Computed values

monolayer H-MoTe2 on a polar monolayer of α-In2Se3 (2×2 on √3×√3 cells, rotated by 30°, the polar layer strained to fit, the polar layer's dipole towards H-MoTe2, which lies on its fourfold side) was studied in rev-vdW-DF2 (remark: not checked against measurements), where its valence band offset (H-MoTe2's edge minus the polar layer's) equals 0.165 eV and its valence band edge of H-MoTe2 relative to the vacuum below the polar layer equals -6.328 eV.
Within LDA, wurtzite-type Al0.67Sc0.33N with yttrium substituted on 4.17% of the cation sites (zero stress, one Al30Sc16Y2N48 special quasirandom structure (SQS), single-domain) (remark: the same calculation in r2SCAN+rVV10 missed its lab check) is found to have a piezoelectric constant d33 of 39.5 pm/V, a piezoelectric constant d31 of -14.0 pm/V, a piezoelectric constant d15 of -2.6 pm/V and a piezoelectric constant d33,f of a clamped film (along c) of 17.09 pm/V.
the gas-phase oxidative addition of HI to Pt(CH2CHCH2)2 to form PtH(CH2CHCH2)2I was studied in ωB97M-V//ωB97X-D3(BJ), where its Eckart tunneling factor at the highest transition state (100 °C) equals 1, its Eckart tunneling factor at the highest transition state (200 °C) equals 1, its Eckart tunneling factor at the highest transition state (300 °C) equals 1 and its Eckart tunneling factor at the highest transition state (400 °C) equals 1.
a t-HfO2 (101) slab in vacuum (P42/nmc, 6 cation layers) (indexing cell: 3.6 × 3.6 × 5.2 Å, surfaces: bare, defects per 45 Å² cell: 2 Al_Hf and 1 V_O, dopant position: second cation layer) was studied in r²SCAN+rVV10 (remark: this method missed its lab check; the doped film is only metastable; the doped film is only metastable with the dopants in the middle), where its segregation energy from the film's middle (negative if favorable) equals -0.545 eV per Al.
the gas-phase dissociative ionization e⁻ + RhCp(NCMe) → RhCp⁺ + MeCN + 2 e⁻ (NCMe: acetonitrile) was studied in PBE0-D3(BJ)//ωB97X-D3(BJ) (remark: not checked against measurements), where its thermochemical threshold energy at 0 K equals 7.70 eV.
A surface O atom (bonded to H and Hf, and to In of the adsorbate; 0.1 Å above the adsorbate-free surface's top heavy atom) beside intact adsorbed InMe3 on hydroxylated monoclinic HfO2(-111) surface (2.3 terminal OH/nm², 2.3 bridging OH/nm²) (adsorption density 0.76 nm⁻²) was studied in r²SCAN ΔSCF on r²SCAN+rVV10 geometries (remark: its lab check passed, but had no case like this), where its core-level O 1s binding energy (from the vacuum level of the adsorbate-free surface, calibrated to one measured line) equals 536.45 eV, its core-level O 1s binding-energy shift (relative to the substrate's own line) equals 1.25 eV, its initial-state part of the O 1s shift (relative to the substrate's own line) equals 0.27 eV and its final-state (screening) part of the O 1s shift (relative to the substrate's own line) equals 0.98 eV.
The reaction Mg* + 2 Cl* + HCOOH(g) → Mg vacancy + MgCl(HCOO)(g) + HCl(g) at a top Mg atom (originally bonded to 5 Cl) on MgCl2(10-14) surface (simulation cell with a 1.56 nm² cross-section parallel to the surface) was studied in r²SCAN+rVV10 (remark: this method missed its lab check on which materials etch), where its overall reaction energy per atom removed equals 3.15 eV.
Within r²SCAN + defect scattering theory, interstitial H in Ru in P63/mmc is found to have a residual resistivity in the dilute limit (averaged over directions) of 0.306 μΩ cm per at.%, a residual resistivity in the dilute limit (along a) of 0.335 μΩ cm per at.% and a residual resistivity in the dilute limit (along c) of 0.250 μΩ cm per at.%.
H2O adsorbed on a full inhibitor layer of benzotriazole (bound by benzotriazole + NH2* → C6H4N3* + NH3; 3.4 per nm²) on non-crystalline Si3N4 with 4.3 surface NH2 and 4.3 surface NH per square nanometer (cell footprint 1.16 nm²) was studied in r²SCAN+rVV10 (remark: one patch of a glass that a learned potential made; the slab has a lower form), where its shortest distance from the molecule's H to the surface's N equals 2.00 Å, its shortest distance from the molecule's O to the surface's H equals 2.14 Å and its net Bader charge of the adsorbed molecule equals -0.03 e.
Within r²SCAN+rVV10, SiMe2(NMe2)2 adsorbed on amorphous SiO2 with 4.1 Si-CH3 per nm² (0.69 intact molecules per nm²) (remark: one small patch, and a learned potential made the glass) is found to have a deformation energy of the surface of 0.01 eV, a deformation energy of the adsorbate of 0.04 eV, an interaction energy of the deformed adsorbate and surface of -0.68 eV and a nonlocal dispersion term of the adsorption energy of -0.48 eV.
Within B3LYP-D4/C-PCM, In–O scission by 2 HF(aq) in the In(OH)2(H2O)-OIn(OH)2(H2O) cluster representing In2O3 (pathway with the new ligand coordinating to the metal first, 3 additional explicit waters, preformed etchant complex at 1 mol/L) (remark: this method missed its lab check; the metal has fewer neighbors than in many solids, so may react far more easily than its film; the metal may hold too few waters; ωB97M-V's barriers on metals are below measured ones; forms with a further bridge, which can be much lower, were left out) is found to have a Gibbs energy rise at 25 °C (between the two points that set ωB97M-V's barrier) of 36.5 kJ/mol.
Within HSE06 on r²SCAN geometries, an In atom (neighbours O at 2.09, 2.13, 2.16, 2.17 and 2.29 Å; nearest metal Zn at 3.00 Å; 2.59 Å from the defect) at an O vacancy (charge +1; the missing O was bonded to 1 In and 3 Zn; nearest metals Zn at 1.8 Å, Zn at 2.0 Å, Zn at 2.4 Å, In at 2.6 Å and Zn at 3.1 Å) in In-Zn-O in the amorphous phase (In:Zn at. ratio 1:3) (remark: a learned potential made the glass; it may ionize in a larger cell; this form is never the stable one in HSE06) is found to have a net s spin on the atom (in its PAW sphere) of 0.004 electrons, a net p spin on the atom (in its PAW sphere) of 0.001 electrons and a net d spin on the atom (in its PAW sphere) of 0.002 electrons.
monoclinic P21/c Hf0.5Zr0.5O2 with 12.5% cation-site Yb doping and 3.12% of O sites vacant for charge compensation (σ = 0, single SQS configuration, Hf14Zr14Yb4O62) was studied in HSE06 (remark: not checked against measurements), where its mean optical permittivity equals 4.24.
Within transition-state theory on r²SCAN+rVV10, (dimethylamino)trimethylsilane adsorbed on Cu(100) (clean surface) (A = 1.01 nm², P = 10 Pa) is found to have a log10 of the equilibrium fractional coverage by the intact molecule, ignoring reactions (250 °C) of -3.8.
Within r2SCAN, an O atom (neighbours Zn at 1.92 Å (which has 3 O), Zn at 2.00 Å (5 O), In at 2.08 Å (4 O); 3.13 Å from the defect) at interstitial H (charge -1; as H on metal; nearest metals Zn at 1.6 Å, In at 2.3 Å, In at 2.5 Å, Zn at 2.8 Å and In at 3.1 Å) in amorphous In-Zn oxide (In:Zn = 1:2) (remark: not checked against measurements; a learned potential made the glass; the structure isn't a minimum in HSE06; usually not the lowest form at this charge; includes a lasting rearrangement of the glass; without the cell's charged background, about 0.2 eV higher per unit of positive charge; with the core hole its sign may differ) is found to have an initial-state O 1s binding-energy shift (relative to its element's mean in the defect-free film) of 0.41 eV and an initial-state O 1s binding-energy shift (relative to the same atom without the defect) of 0.49 eV.
Si on O's site in HfZrO4 in Cmmm (on the 4g site with 1 Hf + 2 Zr neighbours at a mean 2.10 Å) was studied in r2SCAN (remark: the spin is unsure), where its unpaired electrons (charge +6) equals 0.0, its unpaired electrons (charge +4) equals 0.0, its unpaired electrons (charge 0) equals 0.0, its unpaired electrons (charge -2) equals 0.0, its unpaired electrons (charge -3) equals 1 and its local moment on the Si atom (charge -3, in its PAW sphere) equals -0.02 μB.
W2OsB2 in Pnnm, no. 58 (structure optimized with r2SCAN, axes chosen so that b > a > c) was studied in r2SCAN, where its product ρλ of resistivity and mean free path (constant mean free path, along a) equals 20.0 ×10⁻¹⁶ Ω m², its product ρλ of resistivity and mean free path (constant mean free path, along b) equals 14.6 ×10⁻¹⁶ Ω m², its product ρλ of resistivity and mean free path (constant mean free path, along c) equals 10.6 ×10⁻¹⁶ Ω m² and its product ρλ of resistivity and mean free path (constant mean free path, from the conductivity's mean over directions) equals 14.1 ×10⁻¹⁶ Ω m².
Within r²SCAN+rVV10, a surface Ni atom (bonded to 6 Al and 4 Ni, and to Si of the adsorbate; 0.1 Å below the adsorbate-free surface's top heavy atom) beside reacted SiHCl3 (split into Cl2HSi (on Ni) and Cl (on Al and Ni)) on clean (110) surface of NiAl (adsorption density 1.08 nm⁻²) (remark: other products may be lower) is found to have a shortest bond length Ni-Al of 2.42 Å, a longest bond length Ni-Al of 2.50 Å, a shortest bond length Ni-Ni of 2.79 Å, a longest bond length Ni-Ni of 2.96 Å and a bond length Ni-Si (to the adsorbate) of 2.18 Å.
The band of the O-C stretch of CH3 bonded to O (the lower in wavenumber of 2 such; 2 modes per cell) at the reacting site after the step O-H* + Hf(OMe)4 → O-Hf(OMe)3* + MeOH on hydroxylated α-Al2O3(0001) (15.3 bridging OH/nm²) (cell covering 1.4 square nanometres) was studied in rev-vdW-DF2 (remark: not checked against measurements; the product may have lower forms), where its infrared intensity (per cell, field normal to the surface) equals 58 km/mol.
An N atom (in C8H25N4Sn; bonded to 2 C and Sn, and to Ga of the surface) of reacted Sn(NMe2)4 (turned into C8H25N4Sn (with H from the slab, on Ga and O)) on amorphous InGaZnO4 with 6.9 OH groups/nm² (adsorption density 0.86 nm⁻²) was studied in r²SCAN+rVV10 (remark: one small patch, and a learned potential made the glass; the surface is metastable, as it has a lower form; other products may be lower), where its shortest bond length N-C equals 1.47 Å, its longest bond length N-C equals 1.48 Å, its bond length N-Sn equals 2.20 Å, its bond length N-Ga (to the surface) equals 2.01 Å and its height above the adsorbate-free surface's top heavy atom equals 1.2 Å.
A Si atom (bonded to 3 N at 1.76 to 2.03 Å; 3.7 Å from the defect's centre; 5.4 Å into the amorphous Si3N4 from the interface) at an N vacancy (charge -3; 5.8 Å into the amorphous Si3N4 from the interface) in a stack of SiO2 on Si3N4 was studied in HSE06 ΔSCF (remark: atoms' shifts narrowly missed their lab check; one small model of the interface; atoms move off their sites; the frozen core made Si's shifts 12% too large in test molecules), where its core-level Si 2p binding-energy shift (relative to the same atom without the defect) equals -3.45 eV.
the breakup of the free SiCl(NH2)⁻ ion into separated SiCl and NH2⁻ fragments was studied in ωB97M-V//ωB97X-D3(BJ) (remark: not checked against measurements), where its dissociation energy at 0 K equals 3.97 eV.
gas-phase CO⁺ formation via e⁻ + W(CO)2(NH3) → W(CO)(NH3) + CO⁺ + 2e⁻ was studied in ωB97M-V//ωB97X-D3(BJ) (remark: not checked against measurements), where its thermochemical threshold energy at 0 K equals 16.07 eV.
The removal of one surface atom as TaCl(g) on initially bare cubic TaN(100), after adsorbing 7.8 Cl per nm² (0.77 nm² cell) was studied in r²SCAN+rVV10 (remark: not checked against measurements; an upper bound; r2SCAN+rVV10's magnetism here may be an artefact; the starting surface has a lower form), where its removal energy (at the easiest site found, with any ligands taken from the surface) equals 7.90 eV.